DFT results

At the HSE06 level, Zn<sub>3</sub>Al<sub>3</sub>SbAs<sub>2</sub>Se<sub>3</sub> in Cm shows an energy of mixing from ZnAlAsSe and ZnAlSbSe in the R3m structure of 1.821 meV/atom.